{"compound": "Ni5AlSe2", "space_group": "I4/mmm", "system": "+1.5% biaxial strain in the (001) plane", "method": "r²SCAN+rVV10", "D(E) averaged from about 0.2 eV below to about 0.2 eV above EF [states/eV per atom]": 0.553, "ΔE vs. the undeformed cell [meV per atom]": 2.860, "mean in-plane stress σ∥ (positive = tensile) [GPa]": 2.125}
{"compound": "Co4Sn", "space_group": "#166", "method": "PBEsol+SOC", "D(E) averaged from about 0.2 eV below to about 0.2 eV above EF [states/eV per atom]": 1.287, "maximum atom-resolved spin moment [Bohr magnetons]": 1.797, "max. abs. orbital moment on a single atom [Bohr magnetons]": 0.098}
{"compound": "Au2TeS", "space_group": "Cmc21", "method": "vdW-DF-cx", "D(E) averaged from about 0.2 eV below to about 0.2 eV above EF [states/eV per atom]": 0.265}
{"compound": "Ta2Nb2VC5", "space_group": "R3m", "system": "+0.75% biaxial strain in the (0001) plane", "method": "rMS-RPBEl", "D(E) averaged from about 0.2 eV below to about 0.2 eV above EF [states/eV per atom]": 0.375}
{"compound": "Cu5Zn4Ga", "space_group": "P4/mmm", "system": "on the lattice of Cu5Zn4Sn", "method": "DFT (PBEsol)", "D(E) averaged from about 0.2 eV below to about 0.2 eV above EF [states/eV per atom]": 0.256}
{"compound": "Pd4Cu3Ge", "space_group": "#139", "system": "biaxial ε∥ = -1.2%, (001) plane", "method": "DFT (PBEsol)", "D(E) averaged from about 0.2 eV below to about 0.2 eV above EF [states/eV per atom]": 0.346, "ΔE vs. the undeformed cell [meV per atom]": 2.073, "mean in-plane stress σ∥ (positive = tensile) [GPa]": -1.741}
{"compound": "WIrCoCu", "space_group": "#216", "method": "DFT (PBEsol)", "remark": "doubtful", "D(E) averaged from about 0.2 eV below to about 0.2 eV above EF [states/eV per atom]": 0.592, "maximum atom-resolved spin moment [Bohr magnetons]": 0.933}
{"compound": "CaAu4In2", "space_group": "#139", "system": "constrained to the CaAu4Ag2 lattice", "method": "DFT (PBEsol)", "D(E) averaged from about 0.2 eV below to about 0.2 eV above EF [states/eV per atom]": 0.321}
{"compound": "Hf2NbS3Te3", "space_group": "P3m1", "system": "-2% biaxial strain in the (0001) plane", "method": "r²SCAN+D3(BJ)", "D(E) averaged from about 0.2 eV below to about 0.2 eV above EF [states/eV per atom]": 0.471, "mean in-plane stress σ∥ (positive = tensile) [GPa]": -2.590}
{"compound": "Pb2SnZnTe4", "space_group": "P4/mmm", "system": "at 6 GPa", "method": "DFT (r2SCAN)", "D(E) averaged from about 0.2 eV below to about 0.2 eV above EF [states/eV per atom]": 0.175}
{"compound": "Pd4AgGa", "space_group": "#65", "method": "optB88-vdW", "D(E) averaged from about 0.2 eV below to about 0.2 eV above EF [states/eV per atom]": 0.360}
{"compound": "CuPd5Cd2", "space_group": "#139", "system": "constrained to the AgPd5Cd2 lattice", "method": "WC", "D(E) averaged from about 0.2 eV below to about 0.2 eV above EF [states/eV per atom]": 0.664}